{"formula": "gas-phase dissociation ZnCl(OEt)⁺ → Zn(OEt)⁺ + Cl", "xc": "ωB97M-V//ωB97X-D3(BJ)", "remark": "not checked against measurements", "dissociation energy at 0 K [eV]": 3.18}
{"formula": "ScAl7N8", "sg": "Cm", "case": "Si on Sc's site, an ordered alloy, in the growth that favours it most, with chemical potentials relative to the elements of 0 eV for Si and -2.13 eV for Sc", "xc": "r²SCAN with HSE06 band edges", "remark": "the host itself is unstable; the chemical potentials are unsure; not checked against measurements", "ΔE_f(q = +1) with the Fermi energy at the VBM [eV]": -4.80, "ΔE_f(q = -1) with the Fermi energy at the VBM [eV]": 6.40, "formation energy for E_F in the middle of the band gap [eV]": -2.13}
{"formula": "monoclinic hafnia", "sg": "P21/c", "case": "B(i), charge +1, atom: O with 1 B at 1.41 Å and 3 Hf at 2.15 to 2.30 Å, 1.4 Å from the defect", "xc": "r²SCAN ΔSCF", "remark": "such values missed their lab check", "oxygen 1s core-electron binding energy minus its value at the same site in the defect-free lattice [eV]": 2.06, "ΔE_B(O 1s) relative to the perfect-crystal O site average [eV]": 1.82, "initial-state contribution to the O 1s core-level shift relative to the same site in the perfect crystal [eV]": 1.72, "final-state contribution to the O 1s core-level shift relative to the same site in the perfect crystal [eV]": 0.34}
{"formula": "an O vacancy in amorphous In-Ga-Zn oxide (In:Ga:Zn = 1:2:1)", "case": "mean over sites", "xc": "HSE06", "remark": "a learned potential made the glass; probably too shallow; leaves out levels buried in the valence band, so may be too shallow", "position of the filled Kohn-Sham defect state relative to the CBM, q = 0 [eV]": -1.76}
{"formula": "reaction Rh(cyclo[CH2CH2CHCHCH2CHCHCH])(EtCp)* → Rh(EtCp)* + cyclo[CH2CH2CHCHCH2CHCHCH]* on Rh(111)", "xc": "harmonic transition-state theory on r²SCAN+rVV10//rev-vdW-DF2", "remark": "the same calculation in rev-vdW-DF2 missed its lab check on barriers; DFT didn't follow the whole path; the slab's lower magnetic state isn't used", "log10(k_f/s⁻¹) at 200 °C": 1.8, "log10(k_f/s⁻¹) at 300 °C": 3.7, "log10(k_f/s⁻¹) at 400 °C": 5.1, "log10 of the reverse rate coefficient in s⁻¹ per surface site at 300 °C, for unit coverages of the reacting species": 1.1}
{"formula": "α-cristobalite SiO2(101) surface with 4.9 single silanol groups per nm²", "case": "band of the O-H stretch of hydrogen-bonded OH bonded to Si (one mode per cell) at the reacting site after the step O-H* + Hf(NEtMe)4 → O-Hf(NEtMe)3* + HNEtMe, in-plane cell area of 1.6 nm²", "xc": "rev-vdW-DF2", "remark": "the product may have lower forms", "mean internuclear distance r of the bonds taking part in the stretch [Å]": 1.049}
{"formula": "GaN (gallium nitride)", "sg": "P63mc", "case": "Fe solute atom at an Ga lattice site near the I2 SF on (0001), in the q = 0 charge state", "xc": "r2SCAN", "remark": "not checked against measurements", "segregation energy at the site closest to the fault plane (negative = bound) [eV]": -0.005, "minimum segregation energy among sites near the fault, negative if attractive [eV]": -0.007, "change in fault energy per 1% of sites, estimated for a dilute random solid solution [mJ/m²]": 0.0}
{"formula": "gaseous Sn(NHMe)(NEtMe)⁺", "case": "doublet, cation of: (ethylmethylamido)(methylamido)tin", "xc": "ωB97X-D3(BJ)", "vibrational zero-point energy [eV]": 4.441}
{"formula": "monoclinic gallium(III) oxide", "case": "F(O)-V(O) pair, at the global minimum of its migration energy profile", "xc": "HSE06", "remark": "a rival form or path lies close; not checked against measurements", "charge-state +1 relaxation volume, Fermi level pinned to the valence band edge [Å^3]": -1.7, "relaxation volume ΔV_rel of the +1 charge state, Fermi energy at the conduction band edge [Å^3]": 5.7}
{"formula": "α-germanium", "case": "Si(Ge)-Sn(Ge) pair, at the measured lattice, charge 0, atom: Sn with 1 Si at 2.55 Å and 3 Ge at 2.58 Å, part of the defect", "xc": "r²SCAN ΔSCF", "remark": "such values missed their lab check, which had only other elements; one k-point can split like atoms by about 0.3 eV", "Sn 3d BE shift referenced to the tin-on-germanium defect with charge 0 [eV]": 0.00, "initial-state component of the Sn 3d XPS chemical shift, referenced to tin substituting for germanium in the 0 charge state [eV]": -0.01, "final-state contribution to the Sn 3d core-level shift relative to Sn on the Ge site in charge state 0 [eV]": 0.01}
{"formula": "(Mg, V)-codoped w-AlN with Mg on 4.17% and V on 2.08% of cation sites", "case": "unstressed single-domain crystal, disorder represented by a single Al45Mg2VN48 quasirandom cell", "xc": "HSE06", "remark": "the same calculation in r2SCAN+rVV10 missed its lab check", "d33 piezoelectric coefficient [pm/V]": 5.8, "d31 piezoelectric coefficient [pm/V]": -2.3, "d15 piezoelectric coefficient [pm/V]": -2.5, "d33,f with in-plane substrate clamping, along c [pm/V]": 4.37}
{"formula": "near-interface interstitial H atom in the Al2O3-on-Al0.25Ga0.75N(0001) stack", "case": "z = 2.4 Å into the a-Al2O3 from interface 1, Al0.25Ga0.75N Ga face (0001) against amorphous Al2O3, coordination 1 O (q = +1) and 3 Al (q = -1)", "xc": "HSE06", "remark": "one site in one model; this method missed its lab check", "Fermi-contact term A_iso for H-1, atom of highest spin density, q = 0 [MHz]": 1016.5}